PBEsol ΔSCF on r2SCAN+rVV10 geometries run on α-cristobalite SiO₂ (101) with silanol number α_OH = 4.9 nm⁻² (single silanols), V atom (in C4H13N2OV; bonded to 2 N and O, and to O of the surface) of the adsorbed product of the step O-V(NMe2)3* + H2O → O-V(NMe2)2(OH)* + HNMe2 (earlier: V(NMe2)4 binds at O-H and loses NMe2 as HNMe2), at a coverage of 0.61/nm² (remark: its lab check passed, but had no case like this; its calibration, in a metal, may not carry over; the product may have lower forms; less sure, as electrons probably drifted into a level that the hole pulls down; about the mean of a spin-split line; less sure for a transition metal in a compound) finished: BE(V 2p3/2) relative to E_vac of the surface prior to adsorption (single-line experimental calibration) = 520.60 eV